PdNiAuIn (space group Pmmm) (-1% biaxial strain in the (001) plane) was studied in HSE06 (remark: doubtful), where its mean Fermi velocity ⟨v_F⟩ equals 6.831 10⁵ m/s. SrCaTi₂O₆ (space group Imm2) was studied in rigid-ion Morse (force field), where its softest optical mode frequency at q = 0 (negative if unstable) equals 29.87 cm-1. Cu2CdSnSTe3 (space group Cm) was studied in HISS+SOC, where its calculated electronic band gap equals 1.05 eV. Within r2SCAN, WNb5 (space group Cmmm) is found to have a softest optical mode frequency at q = 0 (negative if unstable) of 140.3 cm-1. Within MS-PBEl, Ca4GeP (space group P4/mmm) (remark: doubtful: it includes the strain energy of another functional's geometry) is found to have an E_form of -0.74 eV atom⁻¹. Within LDA, Rh₄Co (space group C2/m) is found to have a calculated electronic band gap of 0.00 eV. Cu₃As (tricopper arsenide) (space group Pm3̄m) was studied in HSE06, where its calculated min. direct gap equals 1.717 eV. CdInGaTe₄ (space group I4̄) was studied in PET-OMat-S (machine-learned potential), where its bulk modulus B_0 equals 23 GPa.